DFT results

Formula & Symmetry & Method & Bulk modulus K [GPa] \\
\hline
Sc3SeS3 & I4132 & r2SCAN meta-GGA & 70 \\
Mg$_5$Pd$_6$Si & Cmmm & r2SCAN meta-GGA & 110 \\